First-principles data

## low-cristobalite SiO₂(101) (single-silanol coverage: 4.9 nm⁻²), band of the Si-O stretch of OH bonded to Si (mixed with the bend of OH bonded to Si; motion of the slab's own bonds; 8 modes per cell) at the reacting site before the step O-H* + MoCl5 → O-MoCl4* + HCl, in-plane cell area of 1.6 nm²
DFT-PBEsol results
mean length of the stretching bonds: 1.641 Å